- hexagonal La₂O₃, (V_O + V_O) complex, charge -2, spin 1, on the O site with 6 La at a mean 2.73 Å and the O site with 4 La at a mean 2.39 Å, about Cs symmetry, nucleus: La with 6 O at 2.34 to 2.73 Å, 6.73 Å from the atom with the most spin, mean of 2 alike: HSE06 (remark: hardly checked against measurements for such a metal; the orbital term is left out, and may be large; the isotropic part lacks core polarization) isotropic part of the ¹³⁹La hyperfine tensor 13.1 MHz, axial component T of the ¹³⁹La A-tensor (A∥ = a_iso + 2T) 1.01 MHz